Calculated properties

* MgFeRhO4 in P4122: r2SCAN+U mean Bader charge (Mg) 1.76 e, mean Bader charge (Fe) 1.81 e, mean Bader charge (Rh) 1.37 e, mean Bader charge (O) -1.23 e
* BaLaIn6 in Pmm2: r2SCAN meta-GGA interband ε2 (3 eV) 15, interband ε2 (5 eV) 4.1